DFT results

Within PBEsol ΔSCF on HSE06 geometries, a Zn atom (bonded to 4 O at 2.00 to 2.05 Å; bonded to the added O; 5.9 Å into the amorphous InGa3Zn2O8 from the interface) at interstitial O (charge -2; 6.5 Å into the amorphous InGa3Zn2O8 from the interface) in a stack of amorphous InGa3Zn2O8 with an amorphous Al2O3 overlayer (remark: atoms' shifts narrowly missed their lab check; one small model of the interface; includes a wider rearrangement of the stack; atoms move off their sites) is found to have a core-level Zn 2p binding-energy shift (relative to the same atom without the defect) of -0.33 eV, an initial-state part of the Zn 2p shift (relative to the same atom without the defect) of -0.36 eV and a final-state (screening) part of the Zn 2p shift (relative to the same atom without the defect) of 0.03 eV.